Simulation summary

compound, symmetry, functional, result
SrPdAl3, Pnma, r2SCAN, unscreened plasma energy of free electrons 3.64 eV; least unscreened plasma energy over polarisations 2.77 eV; lowest plasmon 13.29 eV; plasmonic quality −ε1/ε2 at 633 nm 0.09; sunlight absorbed by an opaque piece 40 %; daylight through a 10 nm film 26 %
LaPtAu11, C2/m, r2SCAN, unscreened plasma energy of free electrons 4.45 eV; least unscreened plasma energy over polarisations 3.22 eV; plasmonic quality −ε1/ε2 at 633 nm 0.38; sunlight absorbed by an opaque piece 36 %; daylight through a 10 nm film 27 %; width of hyperbolic range 0.00 eV
LaYCuZn, P4mm, r2SCAN, unscreened plasma energy of free electrons 4.04 eV; least unscreened plasma energy over polarisations 3.66 eV; lowest plasmon 11.88 eV; plasmonic quality −ε1/ε2 at 633 nm 0.14; sunlight absorbed by an opaque piece 40 %; daylight through a 10 nm film 30 %
FeCu3, R-3m, r2SCAN, unscreened plasma energy of free electrons 7.23 eV; least unscreened plasma energy over polarisations 6.67 eV; lowest plasmon 11.02 eV; plasmonic quality −ε1/ε2 at 633 nm 0.74; sunlight absorbed by an opaque piece 28 %; daylight through a 10 nm film 31 %
VMoCrMn, F-43m, r2SCAN, unscreened plasma energy of free electrons 4.30 eV; lowest plasmon 10.45 eV; sunlight absorbed by an opaque piece 40 %; daylight through a 10 nm film 12 %; mean interband ε2 from 800 to 2500 nm 38
AgZn3, Imm2, r2SCAN, unscreened plasma energy of free electrons 8.87 eV; least unscreened plasma energy over polarisations 8.69 eV; lowest plasmon 11.52 eV; plasmonic quality −ε1/ε2 at 633 nm 0.20; sunlight absorbed by an opaque piece 24 %; daylight through a 10 nm film 13 %
ScHfZn, I4mm, r2SCAN, unscreened plasma energy of free electrons 3.20 eV; least unscreened plasma energy over polarisations 2.01 eV; lowest plasmon 14.82 eV; plasmonic quality −ε1/ε2 at 633 nm 0.03; sunlight absorbed by an opaque piece 44 %; daylight through a 10 nm film 27 %
ZrNi3Ga2, P63/mmc, r2SCAN, unscreened plasma energy of free electrons 3.63 eV; least unscreened plasma energy over polarisations 2.12 eV; lowest plasmon 15.13 eV; sunlight absorbed by an opaque piece 45 %; daylight through a 10 nm film 27 %; width of hyperbolic range 0.00 eV
HfZrZn2Ga, Amm2, r2SCAN, unscreened plasma energy of free electrons 3.42 eV; least unscreened plasma energy over polarisations 3.12 eV; lowest plasmon 16.04 eV; sunlight absorbed by an opaque piece 45 %; daylight through a 10 nm film 25 %; width of hyperbolic range 0.00 eV
FeCoNiGa, F-43m, r2SCAN, unscreened plasma energy of free electrons 6.78 eV; lowest plasmon 15.51 eV; plasmonic quality −ε1/ε2 at 633 nm 0.07; sunlight absorbed by an opaque piece 39 %; daylight through a 10 nm film 25 %; mean interband ε2 from 800 to 2500 nm 6.2
ScRhGe, Pnma, r2SCAN, unscreened plasma energy of free electrons 2.64 eV; least unscreened plasma energy over polarisations 2.17 eV; lowest plasmon 17.46 eV; sunlight absorbed by an opaque piece 49 %; daylight through a 10 nm film 24 %; width of hyperbolic range 0.00 eV
SrIrIn3, Imma, r2SCAN, unscreened plasma energy of free electrons 2.11 eV; least unscreened plasma energy over polarisations 1.96 eV; lowest plasmon 11.05 eV; sunlight absorbed by an opaque piece 50 %; daylight through a 10 nm film 26 %; width of hyperbolic range 0.00 eV
BaCuMgTe3, Cmcm, r²SCAN+rVV10, unscreened plasma energy of free electrons 2.08 eV; least unscreened plasma energy over polarisations 1.53 eV; lowest plasmon 13.33 eV; sunlight absorbed by an opaque piece 72 %; daylight through a 10 nm film 87 %; width of hyperbolic range 0.00 eV
TaRhIrCu, F-43m, r2SCAN, unscreened plasma energy of free electrons 3.02 eV; lowest plasmon 15.41 eV; sunlight absorbed by an opaque piece 43 %; daylight through a 10 nm film 22 %; mean interband ε2 from 800 to 2500 nm 46
NiPd2Te2, Ibam, r2SCAN, unscreened plasma energy of free electrons 3.62 eV; least unscreened plasma energy over polarisations 3.47 eV; plasmonic quality −ε1/ε2 at 633 nm 0.26; sunlight absorbed by an opaque piece 39 %; daylight through a 10 nm film 27 %; mean interband ε2 from 800 to 2500 nm 40
Zr3Zn2Al, P4/mmm, r2SCAN, unscreened plasma energy of free electrons 3.66 eV; least unscreened plasma energy over polarisations 2.94 eV; lowest plasmon 15.69 eV; plasmonic quality −ε1/ε2 at 633 nm 0.02; sunlight absorbed by an opaque piece 43 %; daylight through a 10 nm film 26 %
ZrMnSi2, Immm, r2SCAN, unscreened plasma energy of free electrons 1.74 eV; least unscreened plasma energy over polarisations 1.57 eV; lowest plasmon 19.61 eV; sunlight absorbed by an opaque piece 46 %; daylight through a 10 nm film 24 %; width of hyperbolic range 0.00 eV
Ti3Rh4Zn, R-3m, r2SCAN, unscreened plasma energy of free electrons 3.42 eV; least unscreened plasma energy over polarisations 3.22 eV; lowest plasmon 12.58 eV; sunlight absorbed by an opaque piece 48 %; daylight through a 10 nm film 21 %; width of hyperbolic range 0.00 eV
LaPd3Si, P4mm, r2SCAN, unscreened plasma energy of free electrons 4.24 eV; least unscreened plasma energy over polarisations 3.93 eV; plasmonic quality −ε1/ε2 at 633 nm 0.37; sunlight absorbed by an opaque piece 41 %; daylight through a 10 nm film 33 %; mean interband ε2 from 800 to 2500 nm 34
CaLaRh, R-3m, r²SCAN+rVV10, unscreened plasma energy of free electrons 2.24 eV; least unscreened plasma energy over polarisations 1.82 eV; lowest plasmon 10.49 eV; plasmonic quality −ε1/ε2 at 633 nm 0.08; sunlight absorbed by an opaque piece 46 %; daylight through a 10 nm film 32 %
Sc3Pd4Zn4, Immm, r2SCAN, unscreened plasma energy of free electrons 3.89 eV; least unscreened plasma energy over polarisations 3.65 eV; lowest plasmon 11.21 eV; plasmonic quality −ε1/ε2 at 633 nm 0.67; sunlight absorbed by an opaque piece 33 %; daylight through a 10 nm film 31 %
TiCo4Zn, F-43m, r2SCAN, unscreened plasma energy of free electrons 3.98 eV; lowest plasmon 13.64 eV; plasmonic quality −ε1/ε2 at 633 nm 0.20; sunlight absorbed by an opaque piece 36 %; daylight through a 10 nm film 20 %; mean interband ε2 from 800 to 2500 nm 56
Sc4AgAu2Zn, R-3m, r2SCAN, unscreened plasma energy of free electrons 4.27 eV; least unscreened plasma energy over polarisations 4.10 eV; lowest plasmon 12.21 eV; plasmonic quality −ε1/ε2 at 633 nm 0.13; sunlight absorbed by an opaque piece 45 %; daylight through a 10 nm film 49 %
La2MgRu2, C2/c, r2SCAN, unscreened plasma energy of free electrons 1.65 eV; least unscreened plasma energy over polarisations 1.39 eV; lowest plasmon 13.33 eV; sunlight absorbed by an opaque piece 46 %; daylight through a 10 nm film 20 %; width of hyperbolic range 0.00 eV
SrZn2InGe, I4mm, r2SCAN, unscreened plasma energy of free electrons 4.72 eV; least unscreened plasma energy over polarisations 2.97 eV; lowest plasmon 12.29 eV; sunlight absorbed by an opaque piece 44 %; daylight through a 10 nm film 20 %; width of hyperbolic range 0.49 eV
BaLaGa, P4/nmm, r2SCAN, unscreened plasma energy of free electrons 1.69 eV; least unscreened plasma energy over polarisations 0.85 eV; lowest plasmon 9.44 eV; sunlight absorbed by an opaque piece 45 %; daylight through a 10 nm film 25 %; width of hyperbolic range 0.00 eV
Zr4Zn2In5, P2/m, r2SCAN, unscreened plasma energy of free electrons 2.20 eV; least unscreened plasma energy over polarisations 1.62 eV; lowest plasmon 14.13 eV; sunlight absorbed by an opaque piece 46 %; daylight through a 10 nm film 21 %; width of hyperbolic range 0.00 eV
La2RhSe, R-3m, r²SCAN+rVV10, unscreened plasma energy of free electrons 3.60 eV; least unscreened plasma energy over polarisations 3.51 eV; lowest plasmon 10.94 eV; sunlight absorbed by an opaque piece 61 %; daylight through a 10 nm film 39 %; width of hyperbolic range 0.00 eV
Au4SnSb3, Imm2, r2SCAN, unscreened plasma energy of free electrons 5.53 eV; least unscreened plasma energy over polarisations 5.37 eV; lowest plasmon 12.55 eV; plasmonic quality −ε1/ε2 at 633 nm 0.84; sunlight absorbed by an opaque piece 24 %; daylight through a 10 nm film 22 %
Hf3TiZn2, P4mm, r2SCAN, unscreened plasma energy of free electrons 3.88 eV; least unscreened plasma energy over polarisations 2.82 eV; lowest plasmon 8.04 eV; sunlight absorbed by an opaque piece 46 %; daylight through a 10 nm film 20 %; width of hyperbolic range 0.00 eV
Ti3Au2In3, P-62m, r2SCAN, unscreened plasma energy of free electrons 2.70 eV; lowest plasmon 12.70 eV; sunlight absorbed by an opaque piece 44 %; daylight through a 10 nm film 23 %; mean interband ε2 from 800 to 2500 nm 41
BiNiSe, P213, r2SCAN, unscreened plasma energy of free electrons 2.74 eV; lowest plasmon 5.77 eV; sunlight absorbed by an opaque piece 45 %; daylight through a 10 nm film 20 %; mean interband ε2 from 800 to 2500 nm 31